Calculated properties

- cubic Na$_{2}$Se [Fm$\bar{3}$m], lattice fixed to that of Na$_{2}$S: PBEsol (remark: doubtful) hole conductivity effective mass (directional harmonic mean) 0.726 m_e